Calculated properties

At the ωB97M-V/SMD//B3LYP-D4 level, the third intermediate in the aqueous cleavage of the Hf-O bond of Hf(OSiH3)2(OH)-OSiH3 (a cluster model of a silicate of Hf) by HF2⁻ (3 further explicit waters, etchant at 1 mol/L, a path on which the metal first binds the new group; at this point: with the bond whole and a new group other than water on the metal) shows a Wiberg bond index (WBI) for the Hf-O bond to the departing group of 0.31, a partial charge on the central Hf from IAO population analysis of 1.72 e and a partial charge on the leaving oxygen from intrinsic atomic orbital analysis of -0.86 e.

According to ωB97M-V//ωB97X-D3(BJ), gas-phase ligand exchange between Co(CH2CHCH2)(CO)3 and SiH(CH3)3 to form CoH(CO)3 and Si(CH2CHCH2)(CH3)3 has an Eckart κ(T) for the highest transition state at T = 100 °C of 1, an Eckart κ(T) for the highest transition state at T = 200 °C of 1, an Eckart κ(T) for the highest transition state at T = 300 °C of 1 and an Eckart κ(T) for the highest transition state at T = 400 °C of 1.

According to rev-vdW-DF2, Br/WSi2(112) (adatom, Si-terminated tetragonal substrate, preadsorbed Si at 14.5 nm⁻²) (A = 1.24 nm²) (remark: the search may have missed a lower arrangement of the layer) has a shortest interfacial Br–Si bond, adsorbate Br to surface Si of 2.29 Å.

According to r2SCAN+rVV10, initially bare tetragonal SrTiO3(001), SrO-ended, after replacing 5.0 O per nm² by S (1.21 nm² cell) has a q_Ti from Bader analysis before modification, averaged over surface Ti that will bond to 1 added S of 2.32 e, an avg. Bader partial charge, surface Ti carrying 1 added S, after modification of 2.26 e, a ⟨d(Ti–O)⟩ of the intact back bonds before modification for surface Ti bonded to 1 of the added S atoms of 1.957 Å and a ⟨d(Ti–O)⟩ of the intact back bonds after modification for surface Ti bonded to 1 of the added S atoms of 1.938 Å.

At the DFT-HSE06 level, a defect pair of substitutional zirconium on the lanthanum site and an oxygen interstitial in hexagonal La2O3 (P-3m1, #164) (ground-state configuration in each charge state) (remark: not checked against measurements) shows a (+1/-1) thermodynamic transition level above the valence band edge of 1.92 eV, a linear pressure coefficient of ε(+1/-1) − E_VBM of 13 meV/GPa and a d(EC − ET)/dp, +1/-1 level of -8 meV/GPa.

At the rev-vdW-DF2 level, the band of the rock of NH2 bonded to Si (mixed with the wag of NH2 bonded to Hf and Si; the higher in wavenumber of 2 such; 2 modes per cell) at the reacting site after the step N-H* + HfBr4 → N-HfBr3* + HBr on β-Si3N4(0001) functionalized with NH2 at 6.0/nm² and NH at 6.0/nm² (simulation cell of 1.5 nm²) (remark: such values missed their lab check in r2SCAN+rVV10; the product may have lower forms) shows an intensity-weighted band centre (harmonic) of 877 cm-1.

At the r2SCAN on HSE06 geometries level, a defect pair of substitutional gallium on the indium site and substitutional molybdenum on the indium site in cubic In2O3 (charge +1, spin 1, on the In site with 6 O at a mean 2.18 Å and the In site with 6 O at a mean 2.19 Å, about C1 symmetry, nucleus: Ga with 6 O at 2.00 to 2.24 Å, part of the defect, 3.35 Å from the atom with the most spin) shows a ⁶⁹Ga quadrupole coupling constant of 17.7 MHz and a spin density integrated over the atom's Voronoi cell of 0.012 electrons.

According to LAK on r2SCAN geometries, an O atom (neighbours Zn at 1.88 Å (which has 3 O), Zn at 2.01 Å (4 O), Zn at 2.02 Å (4 O), Zn at 2.10 Å (4 O); 2.3 Å from the defect) at an O vacancy with one H 4.0 Å away (charge 0; as H on metal; the missing O was bonded to 4 Zn; the metals nearest to the vacant site are Zn at 1.7 Å, Zn at 1.9 Å, Zn at 2.0 Å, In at 2.5 Å and Zn at 3.2 Å) in amorphous In-Ga-Zn oxide (In:Ga:Zn = 5:1:6) (remark: not checked against measurements; a learned potential made the glass; it may ionize in a larger cell; this form is never the stable one in HSE06) has an isotropic component of the ¹⁷O hyperfine tensor of -33.4 MHz, a ¹⁷O hyperfine principal value (smallest in magnitude) of -22.5 MHz, a ¹⁷O hyperfine coupling Ayy (intermediate-magnitude principal value) of -22.8 MHz and a principal ¹⁷O hyperfine coupling constant of largest magnitude of -54.7 MHz.

According to DFT-HSE06, a defect pair of substitutional nitrogen on the oxygen site and substitutional nitrogen on the oxygen site in monoclinic HfO2 (P21/c, #14) (ground-state configuration in each charge state) (remark: an unsure charge correction; not checked against measurements) has a V_rel (q = +4, EF = VBM) of 9.2 Å^3 and a relaxation volume for q = +4, EF at the CBM of 9.4 Å^3.

According to B3LYP-D4/C-PCM, the first transition state in the aqueous cleavage of the Si-Sb bond of Si(OH)3-SbH2 (a cluster model of antimony-doped silicon) by HF (3 further explicit waters, etchant at 1 mol/L, associative path; at this point: Si-F forms and 2 H transfers) has a length of the Si–Sb bond to the leaving group of 2.617 Å, a magnitude of the imaginary wavenumber of 342 cm-1, a forming Si–F bond distance of 1.904 Å and an angle of the bond being formed to the leaving-group bond of 86 °.

At the DD-PBE0 level, V_O containing one H in amorphous In_3Si_1Zn_2O_x (EF − E_CBM = 0, vs. ½O2 and ½H2) (remark: a learned potential made the glass; not checked against measurements) shows a standard deviation of the formation energy over sites, charge state +1 of 0.33 eV.

At the DD-PBE0 on HSE06 geometries level, a defect pair of substitutional beryllium on the gallium site and substitutional manganese on the gallium site in GaN (charge -1, spin 2, about Cs symmetry, nucleus: Ga with 4 N at 1.94 to 1.97 Å, 3.1 Å from the atom with the most spin, mean of 2 alike) (remark: the isotropic part lacks core polarization) shows an isotropic hf interaction constant a of ⁶⁹Ga of 22.2 MHz and a Ga-69 dipolar hyperfine constant A_dip (A∥ = A_iso + 2A_dip) of 1.06 MHz.

At the r2SCAN+rVV10//rev-vdW-DF2 level, the reaction Ni(CH2CHCH2)2* → Ni(CH2CHCH2)* + CH2CHCH2* on Al/Ni-terminated NiAl(110) precovered with 5.3 C2H5 per nm² (0.94 nm² cell) (remark: the same calculation in rev-vdW-DF2 missed its lab check on clean surfaces' barriers; the layer has a lower arrangement that the search missed; the layer rearranges into a higher form than its reference, and a lower one may exist; it binds differently on the clean surface) shows a transition-state energy relative to that on the clean surface, both referenced to the gas phase of 1.93 eV.

At the transition-state theory on r2SCAN+rVV10 with PBEsol's prefactor level, a single Ni adatom on Rh(111) (remark: this method missed its lab check on barriers; the slab's magnetism may be an artefact) shows a jump rate per path along the easiest diffusion direction at 25 °C of 1.6e+09 s⁻¹, a jump rate per path along the easiest diffusion direction at 100 °C of 7e+09 s⁻¹, a jump rate per path along the easiest diffusion direction at 250 °C of 3.7e+10 s⁻¹ and a jump rate per path along the easiest diffusion direction at 400 °C of 9.4e+10 s⁻¹.

According to optB86b-vdW, a 5-layer stack of BN in Ab Bc Ca Bc Ca stacking (sites lettered from the bottom, anions in capitals) (remark: not checked against measurements; this method probably binds layers somewhat too strongly) has an interlayer binding energy Eb per interface of 25.54 meV/Å².

According to RPBE//rev-vdW-DF2, the reaction Ru(CH3NC(CH3)NCH2)(Me-amd)* → Ru(Me-amd)* + CH3NC(CH3)NCH2* on Al/Ru-terminated RuAl(110) (Me-amd: N,N'-dimethylacetamidinate) (remark: this method puts whole depositions too far uphill) has a surface reaction energy ΔE, each adsorbate in its own cell of -0.40 eV.

At the PBEsol ΔSCF on HSE06 geometries level, a Zn atom (bonded to 4 O at 1.91 to 2.05 Å; 1.7 Å from the defect's centre; 5.2 Å into the amorphous In3GaZn2O8 from the interface) at an O vacancy (charge +2; 5.2 Å into the amorphous In3GaZn2O8 from the interface) in a stack of amorphous Al2O3 on amorphous In3GaZn2O8 (remark: atoms' shifts narrowly missed their lab check; one small model of the interface; includes a wider rearrangement of the stack) shows a Zn 2p XPS peak shift toward higher binding energy from the average position inside the amorphous In3GaZn2O8 before the defect is introduced of 0.61 eV, an initial-state term of the Zn 2p XPS chemical shift, measured from the mean peak position within the amorphous In3GaZn2O8 layer of the model without the defect of 0.62 eV and a final-state relaxation component of the zinc 2p photoemission shift from the average line inside the amorphous In3GaZn2O8 before the defect is introduced of -0.01 eV.

According to PBE0-D3(BJ)/SMD//B3LYP-D4, Si–O bond cleavage in Si(OH)3-OSi(OH)3 (SiO2 cluster model) by two HF molecules in aqueous solution (associative mechanism, 3 additional explicit waters, preformed etchant complex at 1 mol/L) (remark: this method missed its lab check) has a ΔG of the product complex vs. separated reactants (25 °C) of 4.2 kJ/mol.

According to HSE06 (relaxed in HSE06) + transition-state theory with r2SCAN prefactors, low-density a-InGaZnO4 (4.75 g/cm³) with interstitial H (number of atoms: 168, sample index: 8) (remark: a learned potential made the glass; the activation energy is too high, to judge by measurements) has a log D0 (base 10, D0 in cm²/s) from the Arrhenius relation D = D0 exp(-Ea/kT), q = +1, 100 to 400 °C of -1.8.

At the r2SCAN-D4//ωB97X-D3(BJ) level, the reactant complex of the gas-phase protolysis ScCp2Cl + CH3OH → Sc(CH3O)CpCl + CpH (multiplicity = 1) (remark: not checked against measurements) shows an enthalpy minus the summed enthalpies of the isolated reactants, all at 298 K of -79.2 kJ/mol.

According to r2SCAN+rVV10, initially clean Pd(111) after adsorption of 15.3 Br atoms per nm² (cell area 0.79 nm²) (remark: a rebuilt layer, which a real surface needn't reach; its electronic state is in doubt; r2SCAN+rVV10's magnetism here may be an artefact) has a Bader charge state (average net charge) of newly added Br attached to 2 Pd of -0.25 e and a mean Br-Pd bond length for added bromine bonded to 2 Pd of 2.465 Å.

At the DFT-r2SCAN level, a vacancy on the silicon sublattice in zircon (ZrSiO4) (total magnetic moment 0 μB for q = -2 and 1 μB for q = -3, metastable configuration at q = -3) (remark: one charge is never the lowest (negative U); such values missed their lab check) shows a Franck–Condon shift dFC in charge state -2, from the geometry of charge state -3 of 0.94 eV, a Huang–Rhys factor in charge state -2, starting from the geometry of charge state -3 of 23, a ħΩ (charge -2, -2/-3 configuration coordinate) of 32 meV, a Franck–Condon shift dFC in charge state -3, from the geometry of charge state -2 of 0.83 eV, a Huang–Rhys factor in charge state -3, starting from the geometry of charge state -2 of 21 and a ħΩ (charge -3, -2/-3 configuration coordinate) of 30 meV.

According to DFT-PBEsol, Be and Hf co-doped wurtzite GaN (8.33% and 8.33% of cation sites, respectively) (relaxed lattice parameters and positions (zero stress), one Ga40Be4Hf4N48 SQS, no configurational averaging) (remark: not checked against measurements) has a piezoelectrically stiffened longitudinal sound velocity along the c axis of 7.27 km s⁻¹.

According to rev-vdW-DF2, the reaction Zr(CH3CH(CH2)CH3)I3* + H* → ZrI3* + CH3CH(CH3)CH3* on Al-terminated D023-ZrAl3(110) has a zirconium-carbon distance in the activated complex (bond being broken) of 2.45 Å, a length of the forming C-H bond in the transition state of 1.55 Å, an imaginary frequency of the transition state (magnitude, rigid slab) of 859 cm-1, a net Bader charge of the adsorbate at the transition state of -1.30 e and a ZPE correction to Ea,fwd of -0.01 eV.